First-principles data

With HSE06, we obtain for a pair made of an O interstitial and an In-for-Ga substitution in monoclinic gallium oxide (energetically preferred configuration in each charge state) (remark: not checked against measurements) a ΔE_f (q = -2, E_F = E_VBM) at a hydrostatic volume change ΔV/V_0 = -1.5% of 254 meV, a ΔE_f (q = -2, E_F = E_VBM) at a hydrostatic volume change ΔV/V_0 = +1.5% of -250 meV, a ΔE_form (+2% biaxial strain, (001) plane, q = -2, E_F at VBM) of -593 meV, a strain-induced shift in formation energy for charge state q = -2 with E_F at the valence band maximum, uniaxial stress along [100], ε = -1% of -62 meV and a strain-induced shift in formation energy for charge state q = -2 with E_F at the valence band maximum, uniaxial stress along [100], ε = +1% of 58 meV. With HSE06, we obtain for a pair made of a substitutional P dopant and a substitutional Bi dopant in diamond-cubic germanium (at the measured lattice, charge +1, spin 1/2, about Cs symmetry, nucleus: Ge with 4 Ge at 2.44 to 2.45 Å, 8.35 Å from the atom with the most spin, mean of 2 alike) (remark: this charge is never the stable one; the isotropic part lacks core polarization) an isotropic hyperfine coupling A_iso of the ⁷³Ge nucleus of -16.0 MHz and an anisotropic ⁷³Ge hyperfine coupling constant b (A∥ = a + 2b) of -0.74 MHz. With BEEF-vdW on rev-vdW-DF2 geometries, we obtain for an ordered monolayer of the alcohol C8H18O (R-OH → RO* + ½ H2, R = octyl) on pristine (100) face of TiN (remark: not checked against measurements; a small difference, which magnifies errors) an incremental reaction energy per added molecule (3.20 → 3.74 nm⁻², negative if exothermic) of -1.8 eV and an incremental reaction energy per added molecule (3.74 → 4.48 nm⁻², negative if exothermic) of -1.3 eV. Calculations on the reaction O-H* + (O)2Ti(OiPr)2* → (O)3Ti(OiPr)* + iPrOH (later ligand exchange; following O-H* + Ti(OiPr)4 → O-Ti(OiPr)3* + iPrOH and then O-H* + O-Ti(OiPr)3* → (O)2Ti(OiPr)2* + iPrOH; the grafted Ti is bonded to two O of the surface) on hydroxylated anatase TiO₂(001), OH_t density = 4.7 nm⁻² (t = terminal) (slab model with a 1.28 nm² lateral cell) with HSE06-D3(BJ)//r2SCAN+rVV10 (remark: r2SCAN+rVV10 missed its lab check on barriers; may be largely strain) yield an energy barrier from a local minimum to a saddle point, largest along the path of 0.55 eV and a reverse activation barrier, largest minimum-to-saddle rise of 0.13 eV. Calculations on the intermediate in the aqueous cleavage of the B-O bond of BF2-OSi(OH)3 (a cluster model of borosilicate glass) by H3PO4 (3 further explicit waters, etchant at 1 mol/L, associative path; at this point: adduct) with B3LYP-D4/C-PCM yield a distance between the central B and the leaving O of 1.431 Å. Calculations on the gas-phase reaction of SiH(N(CH₃)₂)3 and BH₃ yielding SiH₂(N(CH₃)₂)2 and BH₂N(CH₃)₂ with PW6B95-D3(BJ)//ωB97X-D3(BJ) (remark: not checked against measurements) yield an activation enthalpy ΔH‡ at 298 K for the singlet pathway from isolated reactants of -51.3 kJ/mol. With harmonic transition-state theory on optB88-vdW//rev-vdW-DF2, we obtain for Al(CH₂CHCH₂)Cl₂(a) → AlCl₂(a) + CH₂CHCH₂(a) at the Al-terminated Ni₂Al₃(101̄1) surface (remark: the same calculation in rev-vdW-DF2 missed its lab check on barriers) a log10 of the forward rate coefficient in s⁻¹ at 200 °C of 8.1, a log10 of the forward rate coefficient in s⁻¹ at 300 °C of 8.9, a log10 of the forward rate coefficient in s⁻¹ at 400 °C of 9.5, a log10 of the reverse rate constant in s⁻¹ at 300 °C, per site at unit coverages of 6.0 and a log10 of the reactive sticking coefficient at 300 °C of 0.0. Calculations on an O atom (bonded to 4 In at 2.15 to 2.20 Å) in amorphous In-Zn mixed oxide with a molar In-to-Zn ratio of 1:2 (pristine, quenched model 4) with HSE06 on r2SCAN geometries (remark: such values missed their lab check; a learned potential made the glass) yield a nuclear quadrupole coupling constant C_Q of ¹⁷O of -0.52 MHz.